Ba3Si4C6 (space group P6/mmm) by DFT-r2SCAN -> shear modulus G 42 GPa, Young's modulus 109 GPa
Zn2Be3O5 (space group Cmc2_1) by r2SCAN+rVV10 -> volumetric mass density 4.65 g/cm^3, formation energy with respect to competing phases 39 meV atom⁻¹, E_coh 5.37 eV atom⁻¹
LiHf2N3 (space group C2/m) by DFT-r2SCAN -> shear modulus G 142 GPa, Young's modulus 342 GPa
(102)-oriented ScHf3C4 surface (space group P2/m) by DFT-r2SCAN -> γ_surf 1.72 J/m2
KYZrO4 (space group Pmc2_1) by DFT-r2SCAN -> shear modulus G 64 GPa, Young's modulus 162 GPa
Os3S8 (space group R-3) by DFT-r2SCAN -> magnetic moment per atom 0.00 μ_B/atom
BaTi8NbGa26AlO5 (space group I4mm) by DFT-r2SCAN -> volumetric mass density 6.76 g/cm^3, formation energy with respect to competing phases 100 meV atom⁻¹, E_coh 4.13 eV atom⁻¹, DOS at the Fermi level 0.28 per eV per atom
hcp hafnium metal (space group P6_3/mmc) by DFT-r2SCAN -> crystal elongation from the Wulff construction 1.02, Wulff shape flatness 1, area fraction of the dominant facet family in the Wulff shape 44 %, average surface energy γ_avg of the Wulff particle 2.01 J/m2, energy of formation of a 5 nm nanocrystal 0.346 eV atom⁻¹, particle sphericity from the Wulff construction 0.97
(131)-oriented YRhGe2 surface (space group Cmcm) by DFT-r2SCAN -> r2SCAN E_ads(H2, molecular) -0.21 eV
K2TaNbO6 (space group Amm2) by DFT-r2SCAN -> E_f -2.85 eV atom⁻¹
MgZn2Te2Se (space group P3m1) by DFT-r2SCAN -> bulk modulus B_0 49 GPa
LiAl2VN4 (space group I-42m), N-site C by the study of a defect (r2SCAN, along one configuration coordinate) -> HR factor of the defect 7.1
Pt4GaAlGe2 (space group Pm) by DFT-r2SCAN -> calculated bandgap 0.00 eV
Cs3RbLi3Te3 (space group P4/nmm) by DFT-PBEsol -> magnetic moment per atom 0.00 μ_B/atom
Heusler Ni2TiGa (space group Fm-3m), (211) surface, no spin by DFT-r2SCAN -> work function 4.09 eV
(11-1)-oriented LaAcCoAlO6 surface (space group P2_1/m), no spin by DFT-r2SCAN (remark: may be polar) -> γ_surf 1.98 J/m2
W4Mo4Re3Si22 (space group C2/m), compare: mixture by PBEsol against the same mixture relaxed again -> PBEsol energy relative to the mixture of competing phases 22 meV atom⁻¹
Ho2(SeO3)3 (space group P6_3/m) by DFT-HSE06 (remark: 4f levels left out) -> calculated bandgap 6.29 eV
Ta17Se3S4 (space group P4/nmm) by r2SCAN+rVV10 -> E_f -0.55 eV atom⁻¹
Ac2Pd2O7 (space group Fd-3m) by DFT-HSE06 -> calculated bandgap 1.81 eV
Be31InAsTe31 (space group Cm) by DFT-r2SCAN -> magnetic moment per atom 0.00 μ_B/atom
Ba3Ca4H12BrCl (space group P-6) by DFT-r2SCAN -> volumetric mass density 3.39 g/cm^3, formation energy with respect to competing phases 59 meV atom⁻¹, E_coh 3.07 eV atom⁻¹
Ba2HfO4 (space group I4/mmm) by r2SCAN+U ΔSCF, scaled to measurement -> estimated lowest 4f→5d absorption energy of Ce³⁺ 3.56 eV
LiCu2BeAlTe4 (space group Pnma) by DFT-r2SCAN -> shear modulus G 25 GPa, Young's modulus 64 GPa